First-principles data

| compound | symmetry | case | method | remark | result |
|---|---|---|---|---|---|
| Ni2SiO4 | Fd-3m | Ti substituting for Si, 1 in 4 | r²SCAN+rVV10 | - | net spin magnetization integrated over the cell 16 μ_B; maximum atom-resolved spin moment 1.643 μ_B |
| orthorhombic Ru6CoRhAl8 | Cmmm, no. 65 | - | BEEF-vdW | - | energy of mixing ΔE_mix (reference states: Ru3CoAl4 and Ru3RhAl4, both in space group I4/mmm) 0.833 meV atom⁻¹ |
| BaSrIrGa | R3m | - | PBEsol | - | Debye temperature from elastic constants 111.5 K |
| Ti2WTa2C5 | R3m | neutral C interstitial, 40-atom cell | PBEsol | - | DOS within ~0.4 eV of E_F 0.269 states/eV per atom |
| (010)-oriented orthorhombic EuIrSn2 surface | Cmcm, no. 63 | 11.0 Å film | r2SCAN | - | DOS within ~0.2 eV of E_F 0.941 states/eV per atom; DOS spin polarization near E_F 60.41 %; maximum atom-resolved spin moment 6.539 μ_B |
| tetragonal Ti2MoFe | P4/mmm, no. 123 | - | PET-OMat-S (machine-learned potential) | - | compression modulus 174 GPa |
| tetragonal MoRh4Pt4 | I4/mmm, no. 139 | - | v2-sregTM | - | DOS within ~0.4 eV of E_F 0.977 states/eV per atom |
| monoclinic CaC2N2S2 | C2/c, no. 15 | - | DD-PBE0 | - | calculated widest band gap in the vicinity of the Fermi level 5.601 eV; calculated HOMO-LUMO gap 5.601 eV |
| (110)-oriented cubic CrIrAl2 surface | Fm-3m, no. 225 | 8.5 Å film | BEEF-vdW | - | vacuum work function 4.94 eV |
| IrAg2CuAl4 | P3m1 | (11-20) surface, 6.3 Å film | r2SCAN | doubtful: the cells may differ in a second way, such as a distortion that only some of them made, so their differences needn't come from the stated change | surface energy 1.35 J/m2 |
| (10-10)-oriented hexagonal PdNi5 surface | P-62m, no. 189 | 15.1 Å film | r2SCAN | - | vacuum work function 4.31 eV |
| Au6Ag5In | - | film with its surfaces parallel to the (001) planes, about 12 Å thick ({110} on the underlying tetragonal axes), with Hg for the outermost Au | HISS | doubtful | DOS within ~0.2 eV of E_F 0.247 states/eV per atom |
| thortveitite-type lutetium disilicate | - | Lu-site Mn, 1 in 6 | r2SCAN | - | net spin magnetization integrated over the cell 4 μ_B; maximum atom-resolved spin moment 3.547 μ_B |
| monoclinic Co2Pt3Ni4 | C2/m, no. 12 | - | EAM (force field) | - | V/N 11.9 Å3/atom |
| CsNaPH | P3m1 | Ge substituting for P, 11.1% Ge | r2SCAN | - | lattice parameter along the a axis 5.126 Å; lattice parameter c 4.932 Å; volumetric strain based on volume per atom 1.808 % |
| Y2CuGa | Fm-3m | (110) surface, 9.9 Å film | HSE06 | - | vacuum work function 3.50 eV |
| trigonal Al2WO6 | P-31m, no. 162 | - | PBEsol | - | electron effective mass 1.51 m_e |
| (11-20)-oriented rhombohedral PbSnSSe surface | R3m, no. 160 | 10.5 Å film | PBEsol | doubtful: the cells may differ in a second way, such as a distortion that only some of them made, so their differences needn't come from the stated change | surface energy 0.42 J/m2 |
| Ru3CoRh2Al6 | Cmmm | - | PBEsol | doubtful: it relaxed to a cell whose proportions differ from the given one's by over 8% | DOS within ~0.4 eV of E_F 0.504 states/eV per atom |
| (010)-oriented orthorhombic CaLaNiCu surface | Amm2, no. 38 | 3.9 Å film | vdW-DF-cx | - | vacuum work function 1.87 eV |
| VIn15 | Immm | close pair | PBEsol | - | DOS within ~0.4 eV of E_F 0.525 states/eV per atom; DOS spin polarization near E_F 10.95 %; net spin magnetization integrated over the cell 5.339 μ_B; maximum atom-resolved spin moment 2.519 μ_B |
| CdSnZn2Te4 | I-4 | (100) surface, 9.8 Å film | PET-OMat-S (machine-learned potential) | - | surface energy 0.24 J/m2 |
| rhombohedral Ba2NF | R-3m, no. 166 | - | OFR2 | doubtful: it includes the strain energy of another functional's geometry | formation energy -1.88 eV per atom |
| (10-11)-oriented rhombohedral Cu6Zn surface | R-3, no. 148 | 12.7 Å film | PBEsol | - | vacuum work function 4.44 eV |
| cubic Be4FeSi | F-43m, no. 216 | Fe-site Re, 1 in 8 | PBEsol | - | substitution energy E_sub 0.79 eV |
| BaCu2Al | Pmmn | (010) surface, 13.9 Å film | PBEsol | - | vacuum work function 3.53 eV |
| tetragonal Ru2CuAl3 | P4/nmm, no. 129 | neutral Al monovacancy (8-fold site), 24-atom cell, from the pure elements | r²SCAN+SOC | doubtful: it includes the strain energy of another functional's geometry | energy of formation 2.41 eV |
| tetragonal Cd2Hg2ZnSe5 | I-4m2, no. 119 | - | r²SCAN+SOC | - | formation energy -0.57 eV per atom |
| (100)-oriented tetragonal NdRh2Ge2 surface | I4/mmm, no. 139 | 6.2 Å film | MACE-MPA-0 (machine-learned potential) | - | surface energy 1.34 J/m2 |
| (010)-oriented orthorhombic Cu5Zn6 surface | Immm, no. 71 | 9.4 Å film | PBEsol | - | calculated band gap E_g 0.00 eV |
| MoSi2-type Au2Al | I4/mmm, no. 139 | Al-site In, 1 in 9 | r2SCAN | - | lattice parameter along the a axis 3.368 Å; lattice parameter c 8.824 Å; average distance from the dopant site to its 14 nearest neighbors 3.014 Å; volumetric strain based on volume per atom 1.899 % |
| Ti4AlSb | C2/m | (110) surface, 3.4 Å film | r2SCAN | - | DOS within ~0.2 eV of E_F 1.273 states/eV per atom |